DFT results

4H-silicon carbide, B–B defect pair (B_C–B_C), 4H polytype, charge -1, spin 1/2, on the quasi-cubic site of C and the quasi-cubic site of C, about Cs symmetry, nucleus: C with 4 Si at 1.84 to 1.89 Å, 3.1 Å from the atom with the most spin by PBEsol on HSE06 geometries → isotropic ¹³C hyperfine coupling constant 0.61 MHz, ¹³C anisotropic hyperfine parameter b (A∥ = a + 2b) 2.23 MHz, integrated spin magnetization in the atom's Voronoi volume 0.021 electrons